formula & symmetry & system & method & remark & result & observed \\
\hline
Al2NTe & R-3m & - & PET-OMat-S (machine-learned potential) & - & enthalpy of formation -0.05 eV per atom & - \\
Sc2VS4Cl2 & I4/mmm & - & PBE & - & largest single-site spin moment (m_max) 1.126 μ_B & - \\
Cs2O & P63/mmc & - & HSE06@PBE & - & calculated electronic band gap 2.12 eV & Cs2O (R-3m): band gap 2.0 eV (approximate) \\
PbSn3O4 & - & two-dimensional crystal & PBEsol & - & unit cell dimension a 4.053 angstrom; b 7.137 angstrom; nearest-neighbor distance averaged over all atoms 2.192 angstrom; geometric thickness (center to center of the outermost atoms) 2.411 angstrom & - \\
Pb2ZrSnO6 & P4/mmm & - & r2SCAN & - & calculated electronic band gap 2.93 eV & - \\
TaRuCN & P-6 & - & r2SCAN & - & DOS within ~0.4 eV of EF 0.538 states/eV per atom & - \\
Ta3WMo2 & Amm2 & -2.25% uniaxial strain along [010] & r2SCAN & - & unit cell dimension a 3.221 angstrom; b 4.534 angstrom; c-axis lattice parameter 13.66 angstrom; theoretical density 15.30 g cm⁻³; nearest-neighbor distance averaged over all atoms 2.752 angstrom; shortest W–neighbor distance in the first coordination shell 2.723 angstrom & - \\
Au2GaAl3 & Pmmm & at p = 9 GPa & PBE & - & longest Al bond length in the first coordination shell 2.716 angstrom; change in cell volume -8.820 % & - \\
Mg4As2O9 & P-3c1 & -1.2% equibiaxial strain in (0001) & PBE & doubtful & direction-averaged hole mass mh (harmonic mean) 3.110 m0 & - \\
CsRbMn2O3 & Pnma & - & PBE+U & - & cell volume per atom 24.4 Å³/atom & - \\
Lu2Si2O7 (lutetium disilicate) & C2/m & - & PBEsol & - & εs 8.9 & - \\
HfZrGeSnO8 & I-4 & - & PBE & - & calculated electronic band gap 3.28 eV & - \\